DFT results

Q: What does r²SCAN+rVV10 give for the reaction O-Hf(NEtMe)3* + MeNH2 → O-Hf(NHMe)(NEtMe)2* + HNEtMe (co-reactant's ligand exchange; following O-H* + Hf(NEtMe)4 → O-Hf(NEtMe)3* + HNEtMe; the grafted Hf is bonded to one O and one OH of the surface) on α-cristobalite SiO2(101) with 4.9 Q3 silanols (single Si-OH) per nm² (1.63 nm² cell) (remark: this method missed its lab check on barriers; a barrierless path may exist; a lower path may exist)?
A: The activation barrier (from the adsorbed state) is 1.09 eV and the transition-state energy (relative to the separated reactants) is 0.26 eV.

Q: What does HSE06-D3(BJ)//r²SCAN+rVV10 give for the etch step (*N)2(*NH)SiH + HF(g) → (*N)2(*NH)SiF + H2(g) (HF replacing H) on β-Si3N4(0001) with surface group densities of 6.0 nm⁻² for NH2 and 6.0 nm⁻² for NH (1.50 nm² cell) (remark: r2SCAN+rVV10 missed its lab check on barriers)?
A: The activation barrier (from the adsorbed state) is 1.69 eV, the transition-state energy (relative to the separated reactants) is 1.15 eV and the reverse barrier (from the adsorbed products) is 2.65 eV.

Task: estimate the RPBE//r²SCAN+rVV10 result for the etch step (*Si)SiI3 + H2O(g) → *SiH + SiI3(OH)(g) (H2O breaking the last Si-Si back bond) on Si(111) with a single hydrogen atom chemisorbed on each first-layer silicon atom (1.15 nm² cell) (remark: r2SCAN+rVV10 missed its lab check on barriers; a lower path may exist).
Answer: activation barrier (from the adsorbed state) 1.73 eV, transition-state energy (relative to the separated reactants) 1.77 eV, reverse barrier (from the adsorbed products) 2.76 eV and overall barrier (largest rise from any state to a later one, desorption included) 1.77 eV

Q: What does HSE06-D3(BJ)//r²SCAN+rVV10 with a ωB97M-V cluster correction give for the etch step (*Ge)2(*SiCl)GeCl + HCl(g) → (*Ge)2GeCl2 + *SiHCl (HCl breaking the Ge-Si dimer bond) on chlorine-passivated Si0.5Ge0.5(100)-2×1 surface with a single Cl bonded to every dimer atom (at the Ge that starts bonded to Cl at 2.16, Ge at 2.44, Ge at 2.45 and Si at 2.47 Å, whose 2.47 Å bond breaks, 1.22 nm² cell) (remark: r2SCAN+rVV10 missed its lab check on barriers; one random arrangement of the alloy)?
A: The activation barrier (from the adsorbed state) is 1.94 eV, the transition-state energy (relative to the separated reactants) is 1.79 eV, the reverse barrier is 1.76 eV and the overall barrier (largest rise from any state to a later one) is 1.94 eV.

Task: estimate the r²SCAN+rVV10 result for the reaction O-H* + Si2Cl6 → O-Si(SiCl3)Cl2* + HCl (first ligand exchange; SiCl3 = trichlorosilyl) on hydroxylated α-Al2O3(0001) surface (15.3 bridging OH nm⁻²) (1.37 nm² cell) (remark: this method missed its lab check on barriers; a more strongly bound state lies off this path).
Answer: activation barrier (from the adsorbed state) 0.75 eV and overall barrier (largest rise from any state to a later one, desorption included) 0.75 eV